When ScNb (P-6m2) (1 + 1 superlattice) is calculated with DFT-PBE, the volume is 20.6 Å³ per atom.
We ran PBE+D3(BJ) on MoWS2Se2 (P3m1) and found that its lattice constant a is 3.214 Å, its lattice constant c is 12.40 Å, its density is 7.512 g/cm³, its mean distance to the nearest neighbour is 2.448 Å and its mean distance from Se to its 3 nearest neighbours is 2.529 Å.